DFT results

CaRhFeAsP (space group Imm2) | GGA-PBEsol (remark: doubtful: it relaxed to a cell whose proportions differ from the given one's by over 8%) | enthalpy of formation -0.80 eV/atom
ordered ZrTaSe3.5Te0.5 (space group Pm) | LDA (remark: doubtful: it includes the strain energy of another functional's geometry) | enthalpy of formation -0.98 eV/atom
ZnNbVO6 (space group Cm) | HSE | enthalpy of formation -2.36 eV/atom
Sc6GaSi (space group P-6m2) | TM | enthalpy of formation -0.39 eV/atom
PdPt2CoGe2 (space group P-6m2) | GGA-PBEsol | enthalpy of formation -0.25 eV/atom
LaTeO (space group Cmce) | GGA-PBEsol | enthalpy of formation -2.44 eV/atom
La3Cu2Cd4 (space group C2/m) | vdW-DF3-opt2 (remark: doubtful: it includes the strain energy of another functional's geometry) | enthalpy of formation -0.28 eV/atom
ordered Cs0.25Rb0.75GdS2 (space group R-3m) | r²SCAN | enthalpy of formation -2.13 eV/atom
Co2Ag3Ir3 (space group Amm2) | HSE (remark: doubtful: it includes the strain energy of another functional's geometry) | enthalpy of formation 0.26 eV/atom
Pb2CdBr6 (space group P-31m) | revTPSS (remark: doubtful: it includes the strain energy of another functional's geometry) | enthalpy of formation -0.96 eV/atom
K2Mg2SbBi (space group I-4m2) | rSCAN (remark: doubtful: it includes the strain energy of another functional's geometry) | enthalpy of formation -0.66 eV/atom
ordered Cd0.125Hg0.875S0.75Se0.25 (space group P3m1) | r²SCAN (remark: doubtful) | enthalpy of formation -0.27 eV/atom
CuGeBi2 (space group I-42d) | r²SCAN | enthalpy of formation 0.26 eV/atom
ZnGaNO (space group Pca21) | vdW-DF-cx (remark: doubtful: it includes the strain energy of another functional's geometry) | enthalpy of formation -1.25 eV/atom
Rh4NiAgZn6 (space group I4/mmm) | r²SCAN | enthalpy of formation -0.34 eV/atom
Sr2PtZn3Ga4 (space group P-4m2) | GGA-PBEsol | enthalpy of formation -0.46 eV/atom